[r2SCAN+rVV10] P-3m1 Mg3Sb2(0001) on F-43m GaAs(111)A, fit 3: ideal work of separation (W_sep) = 0.993 J/m^2, shortest interatomic distance across the interface = 2.65 Å, interfacial dipole energy = -0.770 eV
[r2SCAN+rVV10] Im-3m Ta(110) on Cmc21 ZrGeTe4(010) (remark: this method failed a lab check: work of separation): ideal work of separation (W_sep) = 2.06 J/m^2
[DFT (r2SCAN)] MoSi2-type Al2Os: compression modulus = 206 GPa
[r2SCAN+rVV10] NaAlF4(010) (Cmcm) deposited on SiO2(10-10) (P3221): shortest interatomic distance across the interface = 1.71 Å
[r2SCAN+rVV10] AlInN2(010) (Pmc21) [wurtzite (10-10)] deposited on CaHCl(001) (P4/nmm): ideal work of separation (W_sep) = 0.348 J/m^2, shortest interatomic distance across the interface = 2.84 Å, interfacial dipole energy = 0.299 eV
[r2SCAN+rVV10 with HSE06 band edges] Fd-3m NdMg2(110) on Immm K2PtS2(011) (remark: this method failed a lab check: a barrier's change between two metals on one substrate; 4f levels left out): n-type Schottky barrier = 0.438 eV, p-type Schottky barrier = 1.97 eV
[r2SCAN+rVV10 with HSE06 band edges] CsAuCl3(001) (I4/mmm)/WO3(001) (P4/nmm) heterostructure: valence-band offset (CsAuCl3 minus WO3) = 2.04 eV, conduction-band offset (CsAuCl3 minus WO3) = 1.22 eV
[DFT (r2SCAN)] a-Sc0.6Al0.4O0.91N0.39 on a GaN substrate (remark: a learned potential made the glass): gate dielectric density = 3.42 g cm⁻³, insulator ε∞ = 4.33
[r2SCAN+rVV10 with HSE06 band edges] Ag(110) (Fm-3m)/Sr2NI(10-14) (R-3m) interface (remark: this method failed a lab check: a barrier's change between two metals on one substrate): n-type Schottky barrier = 1.31 eV, p-type Schottky barrier = 1.48 eV
[r2SCAN+rVV10 with HSE06 band edges] Ta(110) (Im-3m)/Ta3N5(001) (Cmcm) interface (remark: this method failed a lab check: a barrier's change between two metals on one substrate): n-type Schottky barrier = 0.00337 eV, p-type Schottky barrier = 2.23 eV
[r2SCAN+rVV10 with HSE06 band edges] ZrTe2(0001) (P-3m1)/TlAlF4(001) (P4/mmm) interface (remark: this method failed a lab check: a barrier's change between two metals on one substrate): n-type Schottky barrier = 3.50 eV, p-type Schottky barrier = 1.76 eV
[r2SCAN+rVV10 with HSE06 band edges] monolayer MoTe2 on Mo(100) (remark: the sheet didn't stay whole; this method failed a lab check: a barrier's change between two contacts, against spectra): n-type Schottky barrier = 0.920 eV, p-type Schottky barrier = 0.456 eV
[r2SCAN+rVV10] PtIn2(110) (Fm-3m) deposited on TiN(100) (Fm-3m): ideal work of separation (W_sep) = 1.15 J/m^2, shortest interatomic distance across the interface = 2.26 Å, work function of PtIn2 minus that of TiN = 1.68 eV
[r2SCAN+rVV10 with HSE06 band edges] OsP2(101) (Pnnm)/Ga2O3(100) (C2/m) heterostructure, fit 2: valence-band offset (OsP2 minus Ga2O3) = 3.08 eV, conduction-band offset (OsP2 minus Ga2O3) = 0.290 eV
[r2SCAN+rVV10] BaTiO3(110) (P4mm) deposited on Ca3GeO(121) (Imma): ideal work of separation (W_sep) = 1.15 J/m^2, shortest interatomic distance across the interface = 2.26 Å, interfacial dipole energy = 1.60 eV
[r2SCAN+rVV10] Fm-3m Pb(110) on Cmc21 HfGeTe4(010) (remark: this method failed a lab check: work of separation): ideal work of separation (W_sep) = 0.429 J/m^2